{"compound": "Hf2ZrCu6", "space_group": "P6/mmm, hexagonal", "method": "DFT (r2SCAN)", "unscreened plasma energy of the conduction electrons [eV]": 4.41, "minimum unscreened plasma energy over polarizations [eV]": 4.19, "energy of the lowest plasmon mode [eV]": 14.30, "−ε_1/ε_2 at 633 nm": 0.53, "α_s (opaque sample) [%]": 36, "light transmittance τ_v of a 10 nm layer [%]": 22}
{"compound": "V5MnRu2", "space_group": "I4/mmm, tetragonal", "method": "DFT (r2SCAN)", "orbital-resolved DOS at E_F for V 3d (eV⁻¹ per V atom)": 0.60, "orbital-resolved DOS at E_F for Mn 3d (eV⁻¹ per Mn atom)": 0.42, "orbital-resolved DOS at E_F for Ru 4d (eV⁻¹ per Ru atom)": 0.34}
{"compound": "LaRh4Ge6", "space_group": "I-42m, tetragonal", "method": "DFT (r2SCAN)", "orbital-resolved DOS at E_F for La 5d (eV⁻¹ per La atom)": 0.27, "orbital-resolved DOS at E_F for La 4f (eV⁻¹ per La atom)": 0.059, "orbital-resolved DOS at E_F for Rh 4d (eV⁻¹ per Rh atom)": 0.35, "orbital-resolved DOS at E_F for Ge 4s (eV⁻¹ per Ge atom)": 0.024, "orbital-resolved DOS at E_F for Ge 4p (eV⁻¹ per Ge atom)": 0.25}
{"compound": "C9H19B10N", "space_group": "P-1, triclinic", "method": "r²SCAN+rVV10", "electron effective mass at 10° from [1−11] [mₑ]": 7.8, "electron effective mass at 23° from the b axis [mₑ]": 10, "electron effective mass at 19° from [10−1] [mₑ]": 14}
{"compound": "CaBiInCl6", "space_group": "P-31c, trigonal", "method": "r²SCAN+rVV10", "minimum Bi–Cl interatomic distance [Å]": 2.72, "minimum Ca–Cl interatomic distance [Å]": 2.73, "minimum In–Cl interatomic distance [Å]": 3.13}
{"compound": "Tl2Ba(SeO3)2", "space_group": "R-3m, rhombohedral", "method": "r²SCAN+rVV10", "m_h* (ab plane) [mₑ]": 2.7, "hole effective mass along c [mₑ]": 2.7}
{"compound": "RbNpBr6", "space_group": "C2/m, monoclinic", "system": "237Np Mössbauer resonance", "method": "r²SCAN+rVV10", "δ_IS (Np, rel. to NpAl2) [mm/s]": -19}
{"compound": "Sc3CoIn3Sn2", "space_group": "P-62m, hexagonal", "method": "DFT (r2SCAN)", "tin electric field gradient (V_zz) [×10²¹ V/m²]": -11.0, "asymmetry parameter of the electric field gradient at Sn": 0.00}